Sc2GeSe in R-3m, +2.25% shear strain between [0001] and [1-100] / HISS / lowest optical phonon at the zone centre (negative if imaginary) 133.2 cm⁻¹
Al₆NbTi₄W in C2/m, #12 / PBEsol / lowest optical phonon at the zone centre (negative if imaginary) 80.08 cm⁻¹
Cs₃O₈Ta in I-42m, #121 / PET-OMAD-S (machine-learned potential) / lowest optical phonon at the zone centre (negative if imaginary) 29.76 cm⁻¹
Br₄Cu₂KLi in I222, #23 / CHGNet 0.3.0 (machine-learned potential) / lowest optical phonon at the zone centre (negative if imaginary) -30.45 cm⁻¹
GaHPRb in P3m1, #156 / PET-MAD-S 1.6 (machine-learned potential) / lowest optical phonon at the zone centre (negative if imaginary) 88.61 cm⁻¹
Cd3ZnTe3S in Pmm2, -2% uniaxial strain along [001] / PET-OMat-S (machine-learned potential) / lowest optical phonon at the zone centre (negative if imaginary) 31.24 cm⁻¹
BaSr2ZrAl2O9 in P-3m1, +0.5% biaxial strain in the (0001) plane / PET-OMat-S (machine-learned potential) / lowest optical phonon at the zone centre (negative if imaginary) 92.23 cm⁻¹
AgLaSeSrTe₂ in Cmcm, #63 / HSE06 / lowest optical phonon at the zone centre (negative if imaginary) 41.38 cm⁻¹
Cd₃Mg₃S₄Se₂ in P3m1, #156 / PBEsol / lowest optical phonon at the zone centre (negative if imaginary) 26.48 cm⁻¹ / mean electronic relative permittivity 5.308 / long-wavelength refractive index (mean over directions) 2.304
Cl₄NaOTa in C2, #5 / rVV10 (remark: doubtful) / lowest optical phonon at the zone centre (negative if imaginary) 15.93 cm⁻¹
Ca3MgCu2 in P4/mmm, +0.5% biaxial strain in the (100) plane / PET-OMat-S (machine-learned potential) / lowest optical phonon at the zone centre (negative if imaginary) 66.53 cm⁻¹
AuSbSn in P3m1, #156, at 3 GPa / PBEsol / lowest optical phonon at the zone centre (negative if imaginary) 104.4 cm⁻¹